rev-vdW-DF2 run on HF adsorbed at the bare (100) face of cubic TaN, distorted, coverage 0.65 per nm², reacted: split into F (on Ta) and H (on Ta), 1 F-H bond opened (remark: the thin slab distorts; the surface is metastable, as it has a lower form) finished: shortest F-Ta bond length between adsorbate and surface = 1.92 Å